| Crystal | Space group | Theory | Incompressibility [GPa] |
|---|---|---|---|
| hexagonal SrPdAu4 | P-6m2 | PET-OMat-S (machine-learned potential) | 95 |